DFT results

crystal & case & functional & remark & result \\
\hline
an isolated pair of neutral P and Lu atoms & lowest electronic state found, classical scattering by the repulsive part of the potential, by centre-of-mass energy & scalar-relativistic r2SCAN & not checked against measurements & momentum-transfer cross section at 100 eV 3.94 Å²; momentum-transfer cross section at 300 eV 2.42 Å²; momentum-transfer cross section at 1000 eV 1.26 Å²; momentum-transfer cross section at 3000 eV 0.645 Å² \\
isolated slab with 8 metal-atom layers built from bulk ferroelectric Pca21 HfO2 in the (011) orientation & polar axis: c, cell: 1x2 (74 Å²), positive face: F⁻ added, negative face: F replaces O, 3 of each per cell & one-shot HSE06 on r2SCAN+rVV10 orbitals and geometries & not checked against measurements & E_rel of the parent crystal (reference: bulk monoclinic P21/c) 71.9 meV per cation \\